DFT results

a mean-field microkinetic model on optB88-vdW//rev-vdW-DF2 (worse than guessing on published processes) run on CoAl thermal ALD (Co(Me-amd)2/purge/AlCl3/purge/H2/purge) on CoAl(110) with mixed Al/Co termination, doses: 10 Pa for 2 s then 100 Pa for 10 s then 100 Pa for 10 s, with 5 s purges, Me-amd: N,N'-dimethylacetamidinate (remark: this model missed its lab check; the model has no sink for the precursor's carbon, so any that stays limits growth; self-limited growth, off the film's composition) finished: net Al growth per cycle (300 °C) = 0.00 atoms/nm², net Co growth per cycle (300 °C) = 4.3 atoms/nm², net Al growth per cycle (400 °C) = 0.00 atoms/nm², net Co growth per cycle (400 °C) = 5.1 atoms/nm²
a mean-field microkinetic model on rev-vdW-DF2 (worse than guessing on published processes) run on thermal ALD process for NiAl with Ni(PF3)4 as the first precursor and Al(C2H5)3 as the second reactant on Al- and Ni-co-terminated NiAl(110), doses: 10 Pa for 2 s then 100 Pa for 10 s, with 5 s purges (remark: this model missed its lab check; no growth of NiAl, with solid C favoured; that may be false, as this functional puts deposition too far uphill) finished: net Al growth per cycle (100 °C) = 0.00 atoms/nm², net Ni growth per cycle (100 °C) = 0.00 atoms/nm²
a mean-field microkinetic model on rev-vdW-DF2 (worse than guessing on published processes) run on thermal ALD of RhAl on Al/Rh-terminated RhAl(110) from [RhCl(PF3)2]2, then Al(CH3CH(CH2)CH3)3, doses: 10 Pa for 2 s then 100 Pa for 10 s, with 5 s purges (remark: this model missed its lab check; growth from the precursor alone may be false; saturation is unsure, as dense layers rebuild the surface; unlimited, CVD-like growth from an endless supply of gas, off the film's composition, with solid C favoured; the amount may depend on the film's assumed reach; the co-reactant alone keeps depositing its own metal) finished: net Al growth per cycle (400 °C) = 1200 atoms/nm², net Rh growth per cycle (400 °C) = 98 atoms/nm²
a mean-field microkinetic model on rev-vdW-DF2 (worse than guessing on published processes) run on thermally activated atomic layer deposition of Al3Ta on the Al termination of Al3Ta(110) by successive exposures to Ta[N(CH3)2]5, AlI3 and then H2, doses: 10 Pa for 2 s then 100 Pa for 10 s then 100 Pa for 10 s, with 5 s purges (remark: this model missed its lab check; the model has no sink for the precursor's carbon, so any that stays limits growth; saturation is unsure, as dense layers rebuild the surface; no growth of Al3Ta, with solid TaC favoured; that may be false, as this functional puts deposition too far uphill; not yet steady) finished: net Al growth per cycle (200 °C) = -0.0056 atoms/nm², net Ta growth per cycle (200 °C) = 0.00 atoms/nm², net Al growth per cycle (300 °C) = -0.045 atoms/nm², net Ta growth per cycle (300 °C) = 0.00 atoms/nm²